Calculated properties

Crystal; System; Theory; Remark; Stored energy of the relaxed damage [eV]
WSe2; recoiling Se atom, 2H polytype, bonded to 3 W, 150-atom cell at 0 K, at r2SCAN+rVV10's lattice, kicked about 3° off the line of one of its bonds, towards that neighbour, 3° from pointing at a bonded neighbour, 46° from the c axis, on a line that passes 0.1 Å from the W atom 2.5 Å ahead, one trajectory after a recoil of 35.7 eV; RPBE on r²SCAN geometries; not checked against measurements; 9.01
AlF₃; F PKA, α-AlF3 structure, bonded to 2 Al, 176-atom cell at 0 K, kicked about 3° off the line of one of its bonds, towards that neighbour, 3° from pointing at a bonded neighbour, 124° from the c axis, on a line that passes 0.1 Å from the Al atom 1.8 Å ahead, one trajectory after a recoil of 56.3 eV; RPBE on r²SCAN geometries; not checked against measurements; 5.58